Computed values

Calculations on silicon monoselenide (Cmc2₁, No. 36) with rVV10 yield an atomic volume of 24.8 Å³ per atom.
With r2SCAN, we obtain for Co₄PtNi₁₅ intermetallic (P4/mmm, No. 123) a stiffness matrix element C13 of 183.7 GPa, a stiffness matrix element C33 of 304.9 GPa, a stiffness matrix element C44 of 149.3 GPa, a largest local spin magnetic moment μ_spin of 2.052 μ_B and a VRH Poisson's ratio of 0.298.
With SevenNet-l3i5 (machine-learned potential), we obtain for In₃AsSSe₂ (100) (Pmn2₁, No. 31) (10.3 Å thick film) a surface energy of 0.33 J/m2.
With r2SCAN0, we obtain for HP2-silicon(IV) sulfide a calculated largest spacing between adjacent energy levels near the Fermi level of 4.795 eV and a calculated energy gap between occupied and unoccupied states of 4.795 eV.
Calculations on LaSc3O6 (R3) with MACE-MPA-0 (machine-learned potential) yield a speed of sound (shear waves, polycrystal) of 3.720 km s⁻¹ and a ΘD (elastic) of 525.7 K.
With BEEF-vdW, we obtain for Hf on the Ta site in Ta₃Ni intermetallic (Pm3̄n, No. 223) (site fraction 1/24) a ΔE_sub of -0.07 eV.
With PBEsol, we obtain for the (100) surface plane of Zr₈Au intermetallic (I4/mmm, No. 139) (19.1 Å thick film) a calculated E_gap of 0.00 eV.
Calculations on CrAl₅ intermetallic (C2/c, No. 15) with r2SCAN yield a density of electronic states g(E) within roughly 0.4 eV on either side of the Fermi level of 0.349 states/eV per atom.
With PBEsol, we obtain for bismuth(III) phosphate (100) (Cmcm, No. 63) (7.0 Å thick film) a surface energy of 0.43 J/m2.
With PBEsol, we obtain for cadmium(II) telluride (C2, No. 5) an a of 15.65 Å, a b of 9.039 Å and a c-axis length of 10.28 Å.
Calculations on Tl on the In site in InGaAlSb₃ (indium gallium aluminum antimonide) (P2, No. 3) (site fraction 1/4) with MS1 (remark: doubtful: it includes the strain energy of another functional's geometry) yield a ΔE_sub of 0.46 eV.
Calculations on the (110) surface plane of TiTaNbRu₃ intermetallic (P4mm, No. 99) (6.5 Å thick film) with r2SCAN+SOC yield a calculated E_gap of 0.00 eV.
Calculations on a neutral vacancy on the S sublattice (site 3 of 4) in Hf₂ZrTaS₈ (hafnium zirconium tantalum sulfide) (P2/m, No. 10) (24 atoms per supercell) with r2SCAN yield a density of electronic states g(E) within roughly 0.4 eV on either side of the Fermi level of 0.425 states/eV per atom.
Calculations on CoZn₃Te₄O₁₂ (P1̄, No. 2) with r2SCAN (remark: doubtful) yield a me* of 8.72 m_e.
Calculations on Ti on the Sc site (14-fold site) in Mg₄Sc₃Ag intermetallic (P4/mmm, No. 123) (site fraction 1/12) with MS-B86bl (remark: doubtful: it includes the strain energy of another functional's geometry) yield a ΔE_sub of 0.53 eV.
With PBEsol, we obtain for MnCs₂F₂Cl₄ (I4/mmm, No. 139) (remark: doubtful) a hole effective mass (harmonic mean over directions) of 1.467 m_e.
Calculations on Ag on the Zn site in Ba₃Au₂Zn₂P₄ (barium gold zinc phosphide) (P3̄m1, No. 164) (site fraction 1/8) with r2SCAN yield an a of 4.320 Å, a c-axis length of 16.61 Å, a ⟨dNN⟩ (dopant site, 4-fold coordination) of 2.648 Å and a relative change in mean atomic volume of 0.240 %.
With PBEsol, we obtain for HfTi₂MoN₄ (hafnium titanium molybdenum nitride) (P2/m, No. 10) an E_f of -1.55 eV/atom.
With HSE12s, we obtain for a (112̄0) slab of Sc₄PdZnGa₂ intermetallic (≈9-Å-thick layer, film plane {110} in the underlying cubic frame, outermost Ga exchanged for Sn) (remark: doubtful: this k-mesh is coarse for a metal) an E_vac − EF of 4.10 eV.
With r2SCAN, we obtain for a neutral Sr vacancy in SrMg2N2 (P4mm) (30-atom cell) a total spin moment per cell of 2 μ_B and a largest local spin magnetic moment μ_spin of 0.334 μ_B.
Calculations on Pb on the Ga site (next to 4 P) in Al₄Ga₃P₆As (R3m, No. 160) (site fraction 1/9) with M11 (remark: doubtful) yield a total spin moment per cell of 1 μ_B.
Calculations on RuZrLa₂As₂O₂ (P4̄m2, No. 115) with r2SCAN yield an atomic volume of 19.5 Å³ per atom.
With SevenNet-l3i5+D3(BJ) (machine-learned potential), we obtain for Rb on the Ba site in MgBa₂TeO₆ (Fm3̄m, No. 225) (site fraction 1/8) a ΔE_sub of 4.24 eV.
With r2SCAN+rVV10, we obtain for I on the Te site in 2H-tungsten telluride (site fraction 1/16) an a of 3.549 Å, a c-axis length of 14.22 Å, a ⟨dNN⟩ (dopant site, 3-fold coordination) of 2.786 Å and a relative change in mean atomic volume of 0.098 %.